First-principles data

r²SCAN run on ZrRu₂Si (Fm3̄m) finished: ΔEf = -0.79 eV atom⁻¹
r2SCAN+rVV10 run on Lu₂PSe (R3̄m) finished: ΔEf = -1.93 eV atom⁻¹
r²SCAN run on Be₄HgI₁₀ (I4̄) finished: ΔEf = -0.59 eV atom⁻¹
r2SCAN+rVV10 run on Ga₂PSe (P3̄m1) finished: ΔEf = -0.56 eV atom⁻¹